Simulation summary

| Formula | Space group | Theory | Remark | Formation energy [eV atom⁻¹] |
|---|---|---|---|---|
| V₃NbC₂N₂ | Pmm2, #25 | PET-MAD-S 1.6 (machine-learned potential) | - | -0.86 |
| AlYLa₂O₆ | P4/mmm, #123 | PBEsol | - | -3.14 |
| Nb₃Ta₃CN₅ | Cm, #8 | MACE-MPA-0 (machine-learned potential) | - | -0.99 |
| K₂H₂OS | Pm, #6 | PBE | doubtful: it includes the strain energy of another functional's geometry | -1.12 |
| TiCu₂P₂Cl₂ | Fmm2, #42 | PET-OMAD-S (machine-learned potential) | doubtful: it includes the strain energy of another functional's geometry | -0.43 |
| RuHfSr₂O₆ | P4/mcc, #124 | SevenNet-0 (machine-learned potential) | - | -2.59 |
| TaNbC2 | P-3m1 | SevenNet-l3i5 (machine-learned potential) | - | -0.22 |
| Co2Pd2Si3Ge | Pm | MS2 | doubtful: it includes the strain energy of another functional's geometry | -0.36 |
| NiCu₅Ti₄ | P4/mmm, #123 | PBEsol | - | -0.05 |
| Sn₃Co₆TiSi₃ | P3m1, #156 | PBE | - | -0.21 |
| Fe₂MnSr₂O₆ | C2/m, #12 | PBE+U | - | -2.13 |
| Sn₅MgO₆ | P4mm, #99 | r2SCAN+D3(BJ) | doubtful: it includes the strain energy of another functional's geometry | -1.63 |
| BaPt3O6 | Cmmm | PBEsol | - | -0.96 |
| Ni₅Pt₃IrFe₃ | Pmmm, #47 | PBEsol | - | -0.06 |
| InGa2BN4 | P3m1 | PET-OMat-S (machine-learned potential) | - | -0.16 |
| SnGe₂Te₃ | P4/mmm, #123 | MACE-MPA-0 (machine-learned potential) | - | -0.15 |